{"formula": "cubic PbPdTh", "sg": "F4̄3m", "case": "Ir_{Pd}, site fraction 1/8", "xc": "MACE-MPA-0 (machine-learned potential)", "substitution energy E_sub [eV]": 0.48}
{"formula": "monoclinic MoTa₃As₃P", "sg": "Cm", "xc": "HISS", "DOS near E_F (about ±0.4 eV) [states/eV per atom]": 0.301}
{"formula": "tetragonal Sn₂InPt₉", "sg": "P4/mmm", "case": "Pt_{Sn}⁰, pure-element reservoirs, 24-atom supercell", "xc": "r²SCAN+D3(BJ)-ATM", "energy of formation [eV]": 2.33}
{"formula": "Sr5Pd2In", "sg": "Fmmm", "case": "Ba substituting for Sr (3-fold site), 1 in 20", "xc": "DFT (r2SCAN)", "DOS near E_F (about ±0.4 eV) [states/eV per atom]": 0.516}
{"formula": "rhombohedral W₃PN₂", "sg": "R32", "xc": "WC", "remark": "doubtful: it includes the strain energy of another functional's geometry", "ΔE_f [eV atom⁻¹]": -0.08}
{"formula": "monoclinic BaCF(010)", "sg": "C2/m", "case": "t_film = 6.5 Å", "xc": "DFT (PBEsol)", "E_surf [J m⁻²]": 0.54}
{"formula": "trigonal Be₂LiNaAs₂", "sg": "P3̄m1", "case": "Beᵢ⁰, calculated in a cell of 54 atoms", "xc": "RS-DDH", "remark": "doubtful", "net spin magnetic moment per cell [μB]": 0.000}
{"formula": "Tl2InBiBr6", "sg": "R3", "xc": "hybrid DFT (HSE06)", "theoretical largest energy gap near the Fermi level [eV]": 2.284, "theoretical E_LUMO − E_HOMO [eV]": 2.284}
{"formula": "Hf2Zr7", "sg": "P-62m", "case": "Nb substituting for Zr (11-fold site), 1 in 21", "xc": "DFT (r2SCAN)", "substitution energy E_sub [eV]": 0.46}
{"formula": "L21 GaCo₂Fe", "xc": "DFT (r2SCAN)", "lattice parameter a [Å]": 5.668, "volumetric mass density [g/cm^3]": 8.879, "mean distance to the closest neighbouring atom [Å]": 2.454, "average distance between Ga and its 8 nearest neighbours [Å]": 2.454, "experimental value": "a = 5.737 Å (L2_1)"}
{"formula": "tetragonal iron indium selenide (FeIn₂Se₄)", "sg": "I4̄2m", "case": "Zn_{Fe}, site fraction 1/5", "xc": "DFT (PBEsol)", "substitution energy E_sub [eV]": -1.49}
{"formula": "monoclinic RhMg₂", "sg": "C2/m", "xc": "DFT (r2SCAN)", "DOS near E_F (about ±0.4 eV) [states/eV per atom]": 0.316}
{"formula": "trigonal Ga₃NiSc₃Ge₂", "sg": "P31m", "case": "Pb_{Ge}, site fraction 1/6", "xc": "r²SCAN-L", "DOS near E_F (about ±0.4 eV) [states/eV per atom]": 0.495}
{"formula": "tetragonal CaBa₅(101)", "sg": "P4/mmm", "case": "t_film = 13.7 Å", "xc": "vdW-DF2", "electron work function [eV]": 2.70}
{"formula": "tetragonal ZrFeAs₂", "sg": "P4/nmm", "case": "Asᵢ⁰, calculated in a cell of 32 atoms", "xc": "DFT (PBEsol)", "DOS near E_F (about ±0.4 eV) [states/eV per atom]": 0.599}
{"formula": "monoclinic BeMg₃Ge₄P₈", "sg": "C2", "xc": "DFT (PBEsol)", "photon energy at which the absorption coefficient reaches 10 μm⁻¹ [eV]": 2.043, "optical reflectance for 589 nm light [%]": 37.44, "real part of the complex refractive index at 589 nm": 4.077, "extinction coefficient κ (λ = 589 nm)": 0.542, "real part of the complex refractive index at 193 nm": 1.519, "extinction coefficient κ (λ = 193 nm)": 2.559}